Computed values

Task: estimate the PET-MAD-S 1.6 (machine-learned potential) result for AgRb2GaF6 (space group P-3m1).
Answer: lowest optical phonon at the zone centre (negative if imaginary) 50.00 cm⁻¹